First-principles data

PET-OMat-S (machine-learned potential) gives Al$_3$Cu$_4$W (P4/mmm) (remark: without LO-TO splitting) a maximum zone-center phonon frequency (no LO-TO splitting) of 282 1/cm.